Computed values

compound, system, functional, remark, surface stress component parallel to the 5.24 Å lattice vector (positive = tensile) [N/m], surface stress perpendicular to the 5.24 Å cell edge (tensile positive) [N/m], magnitude of the surface stress fxy (x along the 5.24 Å cell edge) [N/m]
a free-standing (201) film of 7 cation layers cut from antipolar orthorhombic (Pbca) Hf0.5Zr0.5O2, "indexed on a 10.0 × 5.2 × 5.1 Å cell, Hf and Zr in alternate planes, bare", r2SCAN+rVV10, not checked against measurements, -1.13, 7.66, 0.46